DFT results

a-SiO2 with an OH site density of 4.1 sites/nm², tetrakis(dimethylamido)hafnium adsorbed on a full inhibitor layer of bis(dimethylamino)dimethylsilane (bound by SiMe2(NMe2)2 + H* → SiC4H12N* + C2H7N; 2.1 per nm²), 1.45 nm² supercell; transition-state theory on optB88-vdW//r2SCAN+rVV10 (remark: not checked against measurements; one patch of a glass that a learned potential made; the slab has a lower form; with estimated vibrations); log10 of the rate constant of molecular desorption in s⁻¹ (150 °C) 8.6; log10 of the rate constant of molecular desorption in s⁻¹ (250 °C) 10.6; log10 of the rate constant of molecular desorption in s⁻¹ (350 °C) 12.0
non-crystalline Si3N4 with 4.3 surface NH2 and 4.3 surface NH per square nanometer, tricarbonyl(cycloheptatriene)molybdenum adsorbed on a full inhibitor layer of acetylacetone (enol) (bound by Hacac + NH2* → C5H7O2* + NH3; 3.4 per nm²), 1.16 nm² supercell; transition-state theory on rev-vdW-DF2//r2SCAN+rVV10 (remark: not checked against measurements; one patch of a glass that a learned potential made; the slab has a lower form; with estimated vibrations); log10 of the rate constant of molecular desorption in s⁻¹ (150 °C) 12.4
clean ruthenium (0001) surface, bis(ethylcyclopentadienyl)ruthenium adsorbed on a full inhibitor layer of methoxytrimethylsilane (bound by SiMe3(OMe) → SiC4H11O* + ½ H2; 2.5 per nm²), 1.57 nm² supercell; transition-state theory on rev-vdW-DF2//r2SCAN+rVV10 (remark: not checked against measurements; with estimated vibrations); log10 of the rate constant of molecular desorption in s⁻¹ (150 °C) 12.4
clean tungsten (110) surface, tetrakis(dimethylamido)hafnium adsorbed on a full inhibitor layer of hexamethyldisilazane (bound by SiMe3(NHSiMe3) → Si2C6H18N* + ½ H2; 2.0 per nm²), 1.48 nm² supercell; transition-state theory on r2SCAN+rVV10 (remark: not checked against measurements; with estimated vibrations); log10 of the rate constant of molecular desorption in s⁻¹ (150 °C) 12.5
bare Mo(110), tetrakis(dimethylamido)hafnium adsorbed on a full inhibitor layer of butylphosphonic acid (bound by BuPO3H2 → PC4H10O3* + ½ H2; 5.9 per nm²), 1.54 nm² cell; transition-state theory on optB88-vdW//r2SCAN+rVV10 (remark: not checked against measurements; with estimated vibrations); log10 of the rate constant of molecular desorption in s⁻¹ (150 °C) 11.6
bare Cu(111), pentakis(dimethylamido)tantalum adsorbed on a full inhibitor layer of acetylacetone (enol) (bound by Hacac → C5H7O2* + ½ H2; 2.7 per nm²), 1.48 nm² cell; transition-state theory on optB88-vdW//r2SCAN+rVV10 (remark: not checked against measurements; with estimated vibrations); log10 of the rate constant of molecular desorption in s⁻¹ (150 °C) 10.5; log10 of the rate constant of molecular desorption in s⁻¹ (250 °C) 12.2